First-principles data

crystal & space group & system & method & remark & result \\
\hline
Cr$_{8}$Pt & #139 & on the lattice of V8Pt & DFT (PBEsol) & - & density of states N(E) averaged over approximately E$_{F}$ ± 0.2 eV 1.180 states/eV per atom; G$_{H}$ 58.15 GPa; Hill Young's modulus E$_{H}$ 154.9 GPa; elastic stiffness constant C$_{11}$ 241.1 GPa; elastic stiffness constant C$_{12}$ 109.9 GPa; elastic stiffness constant C$_{13}$ 104.3 GPa \\
BaMoBiO$_{6}$ & #149 & on the lattice of BaMoSbO6 & WC & - & density of states N(E) averaged over approximately E$_{F}$ ± 0.2 eV 0.329 states/eV per atom \\
CaCoNiGe$_{2}$ & #119 & -3% biaxial strain in the (001) plane & DFT (PBEsol) & - & density of states N(E) averaged over approximately E$_{F}$ ± 0.2 eV 0.711 states/eV per atom; highest spin moment of any atom 0.059 μB; strain energy per atom 11.55 meV atom⁻¹; mean in-plane normal stress in the tension-positive convention -3.629 GPa \\
PtAu & #166 & - & PBEsol+SOC & - & density of states N(E) averaged over approximately E$_{F}$ ± 0.2 eV 0.569 states/eV per atom \\
Nb5Mn & P4/mmm & +2% uniaxial strain along [100] & hybrid DFT (HSE06) & - & density of states N(E) averaged over approximately E$_{F}$ ± 0.2 eV 0.786 states/eV per atom \\
NbSn$_{2}$S$_{2}$Se$_{4}$ & #156 & - & r2SCAN+rVV10 & - & density of states N(E) averaged over approximately E$_{F}$ ± 0.2 eV 0.544 states/eV per atom \\
Nb$_{3}$Cr$_{2}$Mo$_{4}$ & #164 & - & SCAN & doubtful & density of states N(E) averaged over approximately E$_{F}$ ± 0.2 eV 0.625 states/eV per atom \\
Hf2NbSe3Te3 & P3m1 & +1% biaxial strain in the (0001) plane & hybrid DFT (HSE06) & - & density of states N(E) averaged over approximately E$_{F}$ ± 0.2 eV 0.329 states/eV per atom \\